DFT results

cubic GaCo4Mn3 in Im-3m
functional: r²SCAN
calculated density: 8.52 g/cm^3
formation energy ΔEcp relative to the most competing phases: 54 meV/atom
energy of cohesion: 4.08 eV per atom
DOS at EF: 0.59 per eV per atom

triclinic Ta8Ti7SrC16 in P-1
functional: GGA-PBEsol
calculated density: 9.85 g/cm^3
formation energy ΔEcp relative to the most competing phases: 153 meV/atom
DOS at EF: 0.29 per eV per atom

triclinic LiNaAs2S4 in P1
functional: r²SCAN
calculated density: 2.94 g/cm^3
formation energy ΔEcp relative to the most competing phases: 5 meV/atom
energy of cohesion: 3.22 eV per atom

orthorhombic InCdON in Pca21
functional: r²SCAN
calculated density: 6.70 g/cm^3
formation energy ΔEcp relative to the most competing phases: 145 meV/atom
energy of cohesion: 3.42 eV per atom